Calculated properties

formula	space group	functional	result	experiment
orthorhombic Ti₃TcRu₂	Cmmm, no. 65	r2SCAN	density 8.46 g/cm³; energy above competing phases -5 meV/atom; cohesive energy 6.25 eV/atom; states at Fermi level 0.36 per eV per atom	-
rhombohedral Rh₇Au₅Be₁₀	R3̄m, no. 166	r2SCAN	density 11.34 g/cm³; energy above competing phases 74 meV/atom; cohesive energy 4.69 eV/atom; states at Fermi level 0.36 per eV per atom	-
trigonal MgMn₂O₃	P3̄m1, no. 164	r2SCAN+U	density 4.84 g/cm³; energy above competing phases 16 meV/atom	-
rhombohedral KSr₃Ir₈	R32, no. 155	r2SCAN	density 10.48 g/cm³; energy above competing phases 79 meV/atom; cohesive energy 5.47 eV/atom; states at Fermi level 0.58 per eV per atom	-
trigonal RbB₅C₇N₄	P3m1, no. 156	r2SCAN	density 2.39 g/cm³; energy above competing phases 37 meV/atom; cohesive energy 6.80 eV/atom	-
MgZnSi2P4	I-4	r2SCAN	density 2.82 g/cm³; energy above competing phases 16 meV/atom; cohesive energy 3.71 eV/atom	-
orthorhombic Tb₂ZnS₄	Pnma, no. 62	r2SCAN	density 5.00 g/cm³; energy above competing phases 23 meV/atom	-
tetragonal Fe₅AlSi₄	P4/mmm, no. 123	r2SCAN	density 6.71 g/cm³; energy above competing phases 18 meV/atom; cohesive energy 4.84 eV/atom; states at Fermi level 0.19 per eV per atom	-
antiperovskite Ba₃SnO	Pm3̄m, no. 221	r2SCAN+rVV10	density 5.65 g/cm³; energy above competing phases -69 meV/atom; cohesive energy 4.27 eV/atom; states at Fermi level 0.02 per eV per atom	-
tetragonal HfPd₂Hg₂	P4/nmm, no. 129	r2SCAN+rVV10	density 13.77 g/cm³; cohesive energy 3.90 eV/atom; states at Fermi level 0.331 per eV per atom	-
rhombohedral Zr₇C₆	R3̄, no. 148	PBEsol	density 6.59 g/cm³; energy above competing phases -10 meV/atom; states at Fermi level 0.18 per eV per atom	-
Ba3Ge4Se	I4/mcm	r2SCAN+rVV10	density 5.27 g/cm³; energy above competing phases -23 meV/atom; cohesive energy 4.31 eV/atom	-
tetragonal Ga₃CrO₆	P4̄m2, no. 115	r2SCAN+U	density 5.65 g/cm³; energy above competing phases 14 meV/atom	-
Al(TeO3)(OH)	P21/m	r2SCAN+D4	density 4.72 g/cm³	-
rhombohedral SnSb₂Te₄	R3̄m, no. 166	r2SCAN+rVV10	density 6.37 g/cm³; cohesive energy 2.90 eV/atom	density = 6.493 g/cm³ (trigonal, calculated from lattice parameters)
orthorhombic BeSnP₂	Pna2₁, no. 33	r2SCAN+rVV10	density 4.00 g/cm³; energy above competing phases 7 meV/atom; cohesive energy 3.91 eV/atom	-